Crystal  Space group  Functional  Calculated Eg [eV]
MgAg2GeTe4  #121  HSE06  0.77